Computed values

At the DFT-PBEsol level, SrAuAs [P-6m2] shows an E_form of -0.91 eV/atom. According to HISS, HfFe2Al [Fm-3m] (-2% strain applied along the [110] axis) has a net magnetic moment μ of 0.25 μB/atom.